Simulation summary

1. Ti2Sc2Ge2N (space group I4/mmm, No. 139): DFT-r2SCAN EFG tensor eigenvalue Vzz for N 2.73 ×10²¹ V/m², η of the EFG at N 0.06, absolute value of eQV_zz/h at the nitrogen nucleus 1.35 MHz, highest zero-field quadrupole resonance frequency of the N nuclei 1.03 MHz
2. B4C (space group Cm, No. 8): DFT-r2SCAN 2p-projected electron count per B site in the occupied bands 2.2, 2p-projected electron count per C site in the occupied bands 3.3, C 2p-band center vs. VBM (occupied states) -4.72 eV
3. Mg3NiIr2 (space group Cmmm): DFT-r2SCAN orbital-resolved DOS at EF for Ni 3d (eV⁻¹ per Ni atom) 0.50, orbital-resolved DOS at EF for Ir 5d (eV⁻¹ per Ir atom) 0.39
4. TmAsS (space group Pnma): DFT-r2SCAN absolute value of eQV_zz/h at the sulfur nucleus 4.43 MHz, highest zero-field quadrupole resonance frequency of the S nuclei 2.22 MHz